Calculated properties

We ran HSE06 on B_C–Ge_Si in 4H-SiC (4H polytype, charge 0, spin 1/2, on the hexagonal site of Si and the quasi-cubic site of C, about C1 symmetry, nucleus: Si with 3 C at 1.89 to 1.90 Å and 1 B at 1.91 Å, 1.91 Å from the atom with the most spin, mean of 2 alike) and found that its local spin population from Voronoi analysis is 0.002 electrons, its PAW-sphere s spin population of the atom is -0.002 electrons, its local p-channel spin population (PAW-sphere projection) is -0.005 electrons and its atomic d spin population ρ_d (PAW sphere) is 0.006 electrons.

When Au on Si's site next to interstitial vanadium (V, which isn't a vacancy) in diamond cubic Si (Fd-3m) (charge +2, spin 1, about C2v symmetry, nucleus: Si with 4 Si at 2.34 to 2.42 Å and 1 V at 2.47 Å, 2.47 Å from the atom with the most spin, mean of 2 alike) is calculated with HSE06, the local spin population from Voronoi analysis is 0.016 electrons, the PAW-sphere s spin population of the atom is -0.006 electrons, the local p-channel spin population (PAW-sphere projection) is -0.018 electrons and the atomic d spin population ρ_d (PAW sphere) is 0.012 electrons.

We ran DD-PBE0 on HSE06 geometries on Al_Hf–Al_Hf in baddeleyite-type HfO2 (charge -1, spin 1/2, about C1 symmetry, nucleus: Hf with 7 O at 2.02 to 2.32 Å, 2.18 Å from the atom with the most spin) (remark: this charge is never the stable one) and found that its local spin population from Voronoi analysis is -0.004 electrons.

We ran r2SCAN on HSE06 geometries on C on O's site next to F on O's site in HfZrO4 (Pc) (polar orthorhombic phase, Hf and Zr in alternate (001) planes, charge -2, spin 1/2, on the O site with 1 Hf and 2 Zr at a mean 2.11 Å and the O site with 2 Hf and 2 Zr at a mean 2.19 Å, about C1 symmetry, nucleus: F with 2 Zr at 2.14 to 2.37 Å and 1 Hf at 2.27 Å, part of the defect, 2.14 Å from the atom with the most spin) and found that its local spin population from Voronoi analysis is 0.016 electrons.

When Os on Zr's site in monoclinic ZrO2 (P21/c) (charge +1, spin 3/2, about C1 symmetry, nucleus: Zr with 7 O at 2.04 to 2.35 Å, 3.38 Å from the atom with the most spin) is calculated with r2SCAN on HSE06 geometries, the local spin population from Voronoi analysis is 0.009 electrons.

When N_Ge–Si_Ge in Ge (at the measured lattice, charge 0, spin 1/2, about Cs symmetry, nucleus: Si with 1 N at 1.80 Å and 3 Ge at 2.42 to 2.50 Å, part of the defect, 3.8 Å from the atom with the most spin) is calculated with PBEsol on HSE06 geometries, the local spin population from Voronoi analysis is 0.017 electrons.